Calculations on the reaction Rh(hfac)(CO)2* → Rh(CO)2* + hfac* on Rh(211) precovered with 5.6 CH3 per nm² (1.78 nm² cell, hfac: hexafluoroacetylacetonate) with rev-vdW-DF2 (remark: this method missed its lab check on clean surfaces' barriers; a lower path may have been missed; only an estimate, as no saddle converged; DFT didn't follow the whole path) yield an activation energy (E_a) relative to the adsorbed reactant state of 0.69 eV and an energy of the activated complex relative to the reactant in the gas phase of -1.18 eV.
With rev-vdW-DF2, we obtain for the surface reaction HCOOH_ads → HCO_ads + OH_ads on Ru(0001) with a Cl precoverage of 5.9 × 10¹⁴ atoms/cm² (surface cell area 1.02 nm²) (remark: this method missed its lab check on clean surfaces' barriers; the barrier may be too high, as the path starts above the reactants' lowest state) an activation energy (E_a) relative to the adsorbed reactant state of 0.90 eV, a reverse activation energy relative to the separately adsorbed products of 0.79 eV and a transition-state energy relative to that on the clean surface, both referenced to the gas phase of 0.64 eV.
Calculations on the reaction Ir(CH2CHCH2)(CO)3* → Ir(CH2CHCH)(CO)3* + H* on Ir(111) precovered with 7.4 O per nm² (1.61 nm² cell) with optB88-vdW//rev-vdW-DF2 (remark: the same calculation in rev-vdW-DF2 missed its lab check on clean surfaces' barriers; a ligand is bound by another atom than usual; an adsorbed state may be short-lived; the barrier may be far too high, as the path may not begin at the reactant's lowest pose) yield an activation energy (E_a) relative to the adsorbed reactant state of 1.44 eV.